When the aqueous speciation reaction [WO2(OH)2(H2O)2] + HF = [WO2F(OH)(H2O)2] + H2O is calculated with ωB97M-V/C-PCM//B3LYP-D4 with no outer waters (remark: not checked against measurements, and ωB97M-V/SMD's mean absolute error on binding constants is 8.1 log units), the log10 of the equilibrium constant at 25 °C is 6.9. When the aqueous speciation reaction [MoOF3(HF)(H2O)] + HF = [MoF5(H2O)] + H2O is calculated with PBE0-D3(BJ)/SMD//B3LYP-D4 with no outer waters (remark: not checked against measurements, and ωB97M-V/SMD's mean absolute error on binding constants is 8.1 log units), the log10 of the equilibrium constant at 25 °C is -5.7. We ran r2SCAN-D4/SMD//B3LYP-D4 with no outer waters on the aqueous speciation reaction [Ti(OH)4(H2O)2] + HF = [TiF(OH)3(H2O)2] + H2O (remark: not checked against measurements, and ωB97M-V/SMD's mean absolute error on binding constants is 8.1 log units) and found that its log10 of the equilibrium constant at 25 °C is 11.8. When the aqueous speciation reaction [ZrF3(OH)(H2O)4] + HF = [ZrF4(H2O)4] + H2O is calculated with r2SCAN-D4/SMD//B3LYP-D4 with 12 explicit outer waters (remark: not checked against measurements, and ωB97M-V/SMD's mean absolute error on binding constants is 1.8 log units), the log10 of the equilibrium constant at 25 °C is 7.8. When [SnF4(OH)2]2- + HF = [SnF5(OH)]2- + H2O (aqueous) is calculated with r2SCAN-D4/SMD//B3LYP-D4 with 12 explicit outer waters (remark: not checked against measurements, and ωB97M-V/SMD's mean absolute error on binding constants is 1.8 log units), the log10 of the equilibrium constant at 25 °C is 3.8. We ran DLPNO-CCSD(T)/CBS//B3LYP-D4 plus ωB97M-V/SMD solvation with no outer waters and a literature proton hydration energy on the aqueous equilibrium [GeCl2(OH)2(H2O)] + Cl⁻ + H⁺ ⇌ [GeCl3(OH)] + 2 H2O (remark: not checked against measurements, and ωB97M-V/SMD's mean absolute error on binding constants is 8.1 log units) and found that its log10 of the equilibrium constant at 25 °C is 8.9. We ran ωB97M-V/SMD//B3LYP-D4 with no outer waters on the aqueous equilibrium [TaO(C2H4NO2)(OH)2(H2O)] + C2H5NO2 ⇌ [TaO(C2H4NO2)2(OH)(H2O)] + H2O (ligand, in any protonation state: glycinate) (remark: not checked against measurements, and ωB97M-V/SMD's mean absolute error on binding constants is 8.1 log units) and found that its log10 of the equilibrium constant at 25 °C is 2.4 and its standard Gibbs energy of reaction at 25 °C is -13.9 kJ/mol. When the reaction [MoO2(OH)2(H2O)] + H3PO4 ⇌ [MoO2(H2PO4)(OH)(H2O)2] in aqueous solution (ligand, in any protonation state: phosphate) is calculated with PBE0-D3(BJ)/SMD//B3LYP-D4 with no outer waters (remark: not checked against measurements, and ωB97M-V/SMD's mean absolute error on binding constants is 8.1 log units), the log10 of the equilibrium constant at 25 °C is 0.7. When the aqueous equilibrium [NbO(O2)2(H2O)2]⁻ + H2O2 ⇌ [Nb(O2)3(H2O)]⁻ + 2 H2O (ligand, in any protonation state: peroxide) is calculated with ωB97M-V/SMD//B3LYP-D4 with 12 explicit outer waters (remark: not checked against measurements, and ωB97M-V/SMD's mean absolute error on binding constants is 1.8 log units), the log10 of the equilibrium constant at 25 °C is 1.4 and the standard Gibbs energy of reaction at 25 °C is -7.9 kJ/mol. We ran ωB97M-V/SMD//B3LYP-D4 with no outer waters on [Ta(C2H3O2)(OH)4(H2O)](aq) + C2H4O2 ⇌ [Ta(C2H3O2)2(OH)3](aq) + 2 H2O (ligand, in any protonation state: acetate) (remark: not checked against measurements, and ωB97M-V/SMD's mean absolute error on binding constants is 8.1 log units) and found that its log10 of the equilibrium constant at 25 °C is 1.0 and its standard Gibbs energy of reaction at 25 °C is -5.5 kJ/mol. We ran ωB97M-V/SMD//B3LYP-D4 with 12 explicit outer waters plus a DLPNO-CCSD(T) correction found without them on the aqueous speciation reaction [TaO(OH)3(H2O)2] + C2H4O2 = [Ta(C2H3O2)(OH)4(H2O)] + H2O (ligand, in any protonation state: acetate) (remark: not checked against measurements, and ωB97M-V/SMD's mean absolute error on binding constants is 1.8 log units) and found that its log10 of the equilibrium constant at 25 °C is -2.8. We ran DLPNO-CCSD(T)/CBS//B3LYP-D4 plus ωB97M-V/SMD solvation with no outer waters and a literature proton hydration energy on the formation of [SnCl(OH)5]²⁻ from [Sn(OH)6]²⁻, Cl⁻ and H⁺ in aqueous solution with release of H2O (remark: not checked against measurements, and ωB97M-V/SMD's mean absolute error on binding constants is 8.1 log units) and found that its log10 of the equilibrium constant at 25 °C is 15.6. When the aqueous equilibrium [As(OH)3] + C2H4O2 ⇌ [As(C2H3O2)(OH)2] + H2O (ligand, in any protonation state: acetate) is calculated with LC-ωPBE-D3(BJ)/SMD//B3LYP-D4 with no outer waters (remark: not checked against measurements, and ωB97M-V/SMD's mean absolute error on binding constants is 8.1 log units), the log10 of the equilibrium constant at 25 °C is -3.0. We ran PBE0-D3(BJ)/SMD//B3LYP-D4 with 12 explicit outer waters on [Ge(C2O4)(OH)2(H2O)2](aq) + C2H2O4 ⇌ [Ge(C2O4)2(H2O)2](aq) + 2 H2O (ligand, in any protonation state: oxalate) (remark: not checked against measurements, and ωB97M-V/SMD's mean absolute error on binding constants is 1.8 log units) and found that its log10 of the equilibrium constant at 25 °C is 7.2. We ran DLPNO-CCSD(T)/CBS//B3LYP-D4 plus ωB97M-V/SMD solvation with no outer waters on the aqueous equilibrium [Ge(OH)5]⁻ + H2O2 ⇌ [Ge(HO2)(OH)4]⁻ + H2O (ligand, in any protonation state: peroxide) (remark: not checked against measurements, and ωB97M-V/SMD's mean absolute error on binding constants is 8.1 log units) and found that its log10 of the equilibrium constant at 25 °C is 2.1. We ran r2SCAN-D4/SMD//B3LYP-D4 with 12 explicit outer waters on the aqueous speciation reaction [Ti(C2H3O2)(OH)3(H2O)] + C2H4O2 = [TiO(C2H3O2)2(H2O)2] + H2O (ligand, in any protonation state: acetate) (remark: not checked against measurements, and ωB97M-V/SMD's mean absolute error on binding constants is 1.8 log units) and found that its log10 of the equilibrium constant at 25 °C is 1.6.